First-principles data

formula	space group	case	functional	remark	result
tetragonal (P42/nmc) HfO2	-	clamped to the polar phase's (001) plane at -1% biaxial strain, in its own lowest orientation	r²SCAN+rVV10	not checked against measurements	shortest pseudocubic lattice parameter 4.968 angstrom; intermediate pseudocubic lattice constant 5.067 angstrom; longest pseudocubic lattice parameter 5.179 angstrom
the reaction Mo((CH3)3CN)2Cl2* + BH2* → Mo((CH3)3CN)2Cl* + BH2Cl* on Mo(110)	-	-	r²SCAN+rVV10//rev-vdW-DF2	the same calculation in rev-vdW-DF2 missed its lab check	activation energy relative to the separately adsorbed reactants 1.02 eV
amorphous indium gallium oxide with an atomic In:Ga ratio of 1:5	-	metal atom (of those within 4 Å) whose 1s level changes most at an O vacancy (charge +2)	HSE06 ΔSCF on r²SCAN geometries	not checked against measurements; a learned potential made the glass; some sites include a lasting rearrangement of the glass	site-to-site variation (1σ) in the Ga 2p core-level shift across the 6 sites where the atom in question is Ga 0.29 eV
solution-phase reaction NH$_{2}$OH + Si(NH$_{2}$)$_{3}$(NHSiH$_{3}$) → Si(NH$_{2}$)$_{3}$(ONH$_{2}$) + SiH$_{3}$(NH$_{2}$) (solvent: water)	-	undissociated species, c = 1 mol/L, pure H2O as implicit solvent only	ωB97M-V/C-PCM//B3LYP-D4	checked against only a few measurements	free-energy change ΔG from reactants to products at 25 °C -28.1 kJ/mol
polar orthorhombic (Pca21) ZrO2 with Al on 6.25% of the cation sites and compensating vacancies on 1.56% of the O sites	-	(111) film at +2% biaxial strain, one quasi-random Zr30Al2O63 cell	r²SCAN+rVV10	the polar phase is strongly distorted	average Born effective charge of Al 3.37 e; average Born effective charge of Zr 5.32 e; average Born effective charge of O -2.64 e
low-density amorphous structure of InGaZnO$_{4}$ at 5.24 grams per cubic centimetre	-	O atom (bonded to 1 In and 2 Ga at 1.81 to 2.64 Å), pristine structure from quench run 4	r2SCAN	such values missed their lab check; a learned potential made the glass	¹⁷O QCC (C_Q) 4.33 MHz; electric-field-gradient (EFG) asymmetry η 0.64
yttrium substituted on the hafnium site at the 180° domain wall on (010) in ferroelectric Pca2_1 Hf$_{0.5}$Zr$_{0.5}$O$_{2}$	-	cations ordered in alternating (001) layers, Pbca-type wall reversing the tetragonal pattern but keeping polar-layer registry, q = -1 defect on the (0, 0, 0) site of the paraelectric parent cell, one per 53 Å² of wall, switching path with O going through the cation plane	r²SCAN+rVV10	not checked against measurements	DW migration barrier, defect-free, same wall area 0.743 eV
gaseous ZnCl2(NCMe)	-	name: (acetonitrile)dichlorozinc	PBE0-D3(BJ)//ωB97X-D3(BJ)	not checked against measurements	IE_v 9.94 eV; IE_ad 9.37 eV; adiabatic electron affinity (anion is a weakly bound complex of fragments) 1.04 eV; VDE (anion optimizes to a loose complex of fragments) 2.88 eV
adsorbed SiH$_{3}$F on Si-terminated CoSi$_{2}$(111)	-	-	detailed balance with unit sticking on optB88-vdW//rev-vdW-DF2	the same calculation in rev-vdW-DF2 missed its lab check on binding energies	base-10 logarithm of the desorption rate constant in s⁻¹ at 200 °C 12.0; base-10 logarithm of the desorption rate constant in s⁻¹ at 300 °C 12.3; base-10 logarithm of the desorption rate constant in s⁻¹ at 400 °C 12.6
the reaction AlH(acac)* → Al(acac)* + H* on Rh(111)	-	acac: acetylacetonate	rev-vdW-DF2	this method puts whole depositions too far uphill	reaction energy for separately adsorbed reactants and products 0.01 eV
interstitial F in amorphous In-Ga-Zn oxide (In:Ga:Zn = 3:2:1)	-	charge -1, as a fluoride ion, with F bonded to In at 2.05 Å, Zn at 2.12 Å	r2SCAN	a learned potential made the glass	highest local vibrational mode frequency of the defect (harmonic, frozen host) 430 cm⁻¹; AIM charge q(F) of that atom -0.76 e
gaseous ZrCl(NH2)3	-	name: triamidochlorozirconium	ωB97M-V//ωB97X-D3(BJ)	-	ΔE for cation relaxation from the neutral equilibrium structure -0.95 eV
V_O in TiN(001)/m-HfO$_{2}$(010)/TiN(001) with 3.7×10¹⁴ cm⁻² extra O	-	interface #2, 7.0 Å from the electrode's outermost atomic layer, in the monoclinic phase of HfO$_{2}$, CN = 4 (Hf), 9.4×10¹³/cm²	r2SCAN	one site in one model; the defect moves or rebonds away from this site; includes another atom's leaving its site; only metastable here	change in the electrode's Bader electron count caused by the defect 1.10; minimum Hf–Hf separation across the vacancy 3.44 angstrom
aqueous cleavage of the As-O bond of As(OH)2-OAs(OH)2 (a cluster model of the native oxide of a III-V compound of As) by water	-	extra explicit H2O: 3, medium: pure water, mechanism: direct with no adduct, not the lowest path found	LC-ωPBE-D3(BJ)/SMD//B3LYP-D4	this method missed its lab check	Gibbs free energy of activation ΔG‡ at 25 °C for the greatest climb from the reactants or any previously reached minimum 91.9 kJ/mol
gas-phase dissociative electron attachment e⁻ + PhOMe → OPh + CH3⁻	-	parent molecule: anisole	PBE0-D3(BJ)//ωB97X-D3(BJ)	not checked against measurements	thermodynamic threshold energy at 0 K 2.71 eV
a-InGaZnO (In:Ga:Zn = 1:1:2)	-	O atom (neighbours Zn at 1.84 Å (which has 3 O), Zn at 1.95 Å (4 O), Zn at 2.16 Å (5 O), In at 2.21 Å (6 O)), pristine structure from quench run 1	LAK ΔSCF on r²SCAN geometries	not checked against measurements; a learned potential made the glass	E$_{B}$(O 1s) − ⟨E$_{B}$(O 1s, defect-free film)⟩ -0.40 eV
Σ19 (331)[1-10] symmetric tilt grain boundary in fcc Al	-	-	r2SCAN	-	minimum Al-Al distance 2.59 angstrom
the gas-phase dissociative electron attachment e⁻ + Ti(C5Me5)(OMe)2 → Ti(OMe)2⁻ + C5Me5	-	-	ωB97M-V//ωB97X-D3(BJ)	not checked against measurements	thermodynamic threshold energy at 0 K 3.31 eV
polar orthorhombic (Pca21) Hf$_{0.5}$Zr$_{0.5}$O$_{2}$ with Lu on 6.25% of the cation sites and compensating vacancies on 1.56% of the O sites	-	(111)-oriented film, ε = 0% (biaxial), one Hf$_{15}$Zr$_{15}$Lu$_{2}$O$_{63}$ special quasirandom structure, monodomain, x1 along the long cell axis, x3 along P referenced to fluorite	PBEsol	not checked against measurements	elastic constant C$_{11}$ 364 GPa; elastic constant C$_{22}$ 375 GPa; elastic constant C$_{33}$ 373 GPa; elastic constant C$_{23}$ 128 GPa; elastic constant C$_{13}$ 117 GPa; elastic constant C$_{12}$ 148 GPa
Ir	Fm$\bar{3}$m	indium replacing iridium at the 60-degree (1/2)⟨110⟩ dislocation, slip vector 1/2⟨110⟩ on (111), line sense along ⟨110⟩, one defect per 8.1 Å of dislocation length	r²SCAN on PBEsol geometries	this method missed its lab check in other metals	binding energy to the dislocation (positive = attractive) 1.10 eV
dissociative (e,2e) ionization of gas-phase Ti(SH)$_{2}$ to SH⁺ and neutral Ti(SH)	-	-	ωB97M-V//ωB97X-D3(BJ)	not checked against measurements	thermodynamic threshold energy at 0 K 14.13 eV
the gas-phase dissociative ionization e⁻ + C2F3Br → C2F3⁺ + Br + 2 e⁻	-	parent molecule: bromotrifluoroethylene	CCSD(T)//ωB97X-D3(BJ)	a ground state's spin is unsure	thermodynamic threshold energy at 0 K 13.57 eV
crystalline InGaZnO$_{4}$ (R3m) at a substitutional H doping level of 1.4×10²¹/cm³ (O-site fraction 2.78%)	-	crystal with Ga and Zn in separate layers, periodic array of neutral dopants, site beside 1 Ga and 3 Zn, at the undoped r2SCAN lattice, site symmetry m, no spin-orbit coupling	LAK on r²SCAN geometries	not checked against measurements	valence-band shift ΔE$_{v}$ relative to the undoped crystal, aligned at the host cores -0.128 eV; unfolded weight at the valence band edge E$_{v}$ 79 %; hydrogen character of the valence band edge 0.0 %; ΔE$_{CBM}$ (doped minus undoped, host cores aligned) 0.174 eV; fraction of spectral weight preserved at the conduction band edge 92 %; CBM weight on H 2.1 %
reaction of Hf(OH)$_{3}$–OHf(OH)$_{3}$ (model compound for HfO$_{2}$) with HF and the H$_{3}$O⁺ ion that cleaves the Hf–O linkage in water	-	microsolvated by 3 additional H2O, c(preassociated etchant) = 1 mol/L, entering ligand first adds to the metal center	ωB97M-V/SMD//B3LYP-D4	this method missed its lab check; the metal has fewer neighbors than in many solids, so may react far more easily than its film; the metal may hold too few waters; ωB97M-V's barriers on metals are below measured ones; forms with a further bridge, which can be much lower, were left out	Gibbs free energy of activation ΔG‡ at 25 °C for the greatest climb from the reactants or any previously reached minimum 67.5 kJ/mol; common logarithm of the transition-state theory (TST) rate per bond per second with 1 molar pre-associated etchant at 25 °C 1.0
gaseous NbOCl3	-	-	PBE0-D3(BJ)	-	Nb-L bond length (L bound through O) 1.669 angstrom; Nb-L bond length (L bound through Cl) 2.275 angstrom; intrinsic atomic orbital charge on the central Nb 1.41 e; QTAIM atomic charge q(Nb) at the central atom 2.45 e
Ru2Si	Pnma	interstitial Ru	r2SCAN	this method missed its lab check on diffusion in compounds; its lowest form is Ru on Si's site plus Si interstitial; a lower path may exist	migration barrier along the a axis 1.23 eV; activation energy for diffusion along a (formation + migration), stoichiometric crystal at 300 °C 4.78 eV; migration energy along a, referenced to the lowest-energy metastable state on the migration path 0.63 eV; energy of the saddle point for a-axis diffusion above the unreconstructed defect configuration 0.63 eV
reaction HfF$_{4}$(g) + Si$_{2}$H$_{6}$(g) → Hf(SiH$_{3}$)F$_{3}$(g) + SiH$_{3}$F(g)	-	-	ωB97X-D3(BJ)	-	Hf–F interatomic distance for the bond that reacts in the first reactant 1.90 angstrom; Mayer bond order in reactant 1 of the Hf–F bond involved in the reaction 0.98; q(Hf) (Hirshfeld, reactant 1) 1.07 e; d(Si–Si) of the reacting bond in the second reactant 2.33 angstrom; order of the reacting silicon-silicon bond in the second reactant from Mayer analysis 0.95; partial atomic charge (Hirshfeld) on the reacting silicon of the second reactant 0.2 e
gaseous ZnClI	-	name: chloroiodozinc	ωB97M-V//ωB97X-D3(BJ)	-	Zn 4s component of the MO hosting the attached electron after geometry relaxation of the anion 53 %; I 5p component of the MO hosting the attached electron after geometry relaxation of the anion 18 %; Cl 3p component of the MO hosting the attached electron after geometry relaxation of the anion 10 %; contribution from outside the free atoms' occupied shells to the extra electron's orbital in the optimised anion 16 %; rms radius of the anion orbital holding the extra electron after geometry relaxation 2.3 angstrom
gaseous Si(nPr)Cl2	-	name: dichloro(propyl)silicon	ωB97M-V without VV10//ωB97X-D3(BJ)	-	dipole moment 2.15 D
polar o-phase (Pca21) HfO$_{2}$ containing uncompensated O vacancies at a site concentration of 1.56%	-	(001) film at -2% biaxial strain, Hf32O63 cell, uniform polarization reversal with oxygen crossing the cation planes, through Pbcm	PBEsol	the same calculation in r2SCAN+rVV10 missed its lab check; real films switch at far lower fields	intrinsic coercive field from the maximum slope of the switching path, forward 21.7 MV/cm; intrinsic coercive field from the maximum slope of the switching path, backward 21.9 MV/cm
•Si≡Si_2O defect in the near-interface region of HfO$_{2}$/SiO$_{2}$ on (001)-oriented Si (structural model 2)	-	depth 0.6 Å in the Si, lower (001) face against SiO$_{2}$, interface 4	r2SCAN	one site in one model; the same calculation in HSE06 failed its lab check	effective electron correlation energy, U_eff, of the defect in charge state 0 0.95 eV
pre-reaction complex of the gas-phase silylation CuCl + Si$_{2}$H$_{6}$ → Cu(SiH$_{3}$) + SiH$_{3}$Cl	-	singlet state	ωB97X-D3(BJ)	-	interatomic distance R(Cu-Cl) for the bond cleaved during the reaction 2.10 angstrom; Cu–Cl Mayer BO (bond cleaved in the reaction) 0.98; length of the Si-Si bond cleaved in the reaction 2.35 angstrom; Mayer index for the Si–Si bond that undergoes scission 0.88; Cu-Si bond distance (bond that forms during the reaction) 2.39 angstrom; Mayer bond order (MBO) of the Cu–Si bond created during the reaction 0.49